Calculated properties

* the reaction acac* → CH3C(CH)O* + CH3CO* on Al-terminated NiAl(100), acac: acetylacetonate: RPBE//rev-vdW-DF2 (remark: not checked against measurements) reaction energy for separately adsorbed reactants and products -0.87 eV
* P42/nmc tetragonal HfO2, Al on 12.5% of cation sites, compensating O vacancies on 3.12% of O sites, 0% biaxial strain relative to the polar phase's (001) plane, lowest-energy orientation for this phase, one Hf28Al4O62 SQS cell: DFT-r2SCAN (remark: the same calculation in r2SCAN+rVV10 missed its lab check; a more distorted form of the stress-free polar phase is lower; the tetragonal cell is distorted, and is tetragonal only on average) energy relative to the polar orthorhombic Pca2_1 film -40.0 meV per formula unit